First-principles data

Sr2RuFeO6 (C2/m), uniaxial [100] strain of +0.5% / PBEsol / net spin moment 0.58 μB per atom
NaGaW2O8 (P-3m1) / PBEsol / static ε_r 8.0
Nb7Ni (Im-3m) / PBEsol / incompressibility 187 GPa
La3B2C2N2 (C2/m) / MACE-MPA-0 (machine-learned potential) / enthalpy of formation -0.83 eV per atom
Pt5SSe8Te (P3m1) / MN12-SX (remark: doubtful) / computed minimum vertical band gap 0.971 eV
WCu3Al2 (P63/mmc) / PBEsol / stiffness matrix element C33 288.4 GPa / stiffness matrix element C44 43.19 GPa / VRH Poisson's ratio 0.339 / polycrystalline longitudinal sound velocity 5.227 km s⁻¹ / polycrystalline transverse sound velocity 2.579 km s⁻¹ / θ_D from elastic constants 365.6 K
NaBa2Sr2B3N6 (Fmmm) / PBEsol / incompressibility 74 GPa
IrCo4Pt2 (R3m) / PBEsol / density ρ 15.44 g/cm^3 / ⟨d_NN⟩ 2.492 Å / unit cell dimension a 2.635 Å / lattice constant c 43.89 Å / mean distance d_avg of the 12 nearest atoms from the Pt site 2.660 Å
TiFe2Al (P4/mmm) / r2SCAN / enthalpy of formation -0.23 eV per atom
MnPt2Ga (Fm-3m) / MACE-MPA-0 (machine-learned potential) (remark: doubtful: the cell is unstable against strain in DFT) / stiffness matrix element C11 147.0 GPa / stiffness matrix element C12 206.6 GPa / stiffness matrix element C44 65.55 GPa
Mg3Cd2ZnTe6 (P-4m2), uniaxial [001] strain of +1.5% / PBEsol / computed bandgap energy 1.43 eV
1T-VS2, at p = 6 GPa / HSE06+D3(BJ) / density of electronic states g(E) within roughly 0.2 eV on either side of the Fermi level 0.471 states/eV per atom / average band velocity magnitude at E_F 5.824 10⁵ m/s
ZnTe (F-43m) / r2SCAN / density ρ 5.609 g/cm^3 / ⟨d_NN⟩ 2.647 Å / unit cell dimension a 6.114 Å / mean distance d_avg of the 4 nearest atoms from the Zn site 2.647 Å [measured: density = 5.67 g/cm³ (cubic, single crystal), a = 6.101 Å]
tetragonal CsO2, (001) in-plane biaxial strain of +1.2% / optB88-vdW / frequency of the lowest Γ-point optical mode (negative values denote imaginary frequencies) 136.4 1/cm
MgTe (P42/mnm), uniaxial [100] strain of +0.5% / HSE06 / photon energy at which the absorption coefficient reaches 10 μm⁻¹ 4.192 eV / reflectance (589 nm) 15.65 % / refractive index at a wavelength of 589 nm 2.309 / k at 589 nm 0.000 / refractive index at a wavelength of 193 nm 2.181 / k at 193 nm 2.130
Sr4PbS5 (I4/mmm) / SevenNet-l3i5 (machine-learned potential) / cell volume per atom 27.8 Å^3/atom
Mg2Zn2S3Se (R3m) / PBEsol / hole eff. mass (directional harmonic avg.) 0.404 mₑ
Mg3HgZnSe5 (R3m) / PET-MAD-S 1.6 (machine-learned potential) / enthalpy of formation -1.09 eV per atom
KZrCl3 (P63/mmc) / PET-OMat-S (machine-learned potential) / stiffness matrix element C11 26.68 GPa / stiffness matrix element C12 14.45 GPa / stiffness matrix element C13 13.50 GPa / stiffness matrix element C33 59.28 GPa / stiffness matrix element C44 -0.62 GPa
Al4InGaP4As2 (Cm) / SCAN / hole eff. mass (directional harmonic avg.) 0.281 mₑ
AlSBr (R3m) / r2SCAN0 / computed bandgap energy 4.61 eV
FePt2Pd (Pmmm) / PBEsol / density of electronic states g(E) within roughly 0.2 eV on either side of the Fermi level 0.991 states/eV per atom / average band velocity magnitude at E_F 3.540 10⁵ m/s / spin polarization near the Fermi level -0.01 % / G_VRH 86.22 GPa / polycrystalline Young's modulus (Hill) 230.7 GPa / maximum local spin moment 3.031 μ_B
Rb2KNb3O9 (P3m1), at p = 12 GPa / HSE06 / computed bandgap energy 3.45 eV
CS2 (P63/mmc) / rVV10 / computed bandgap energy 0.00 eV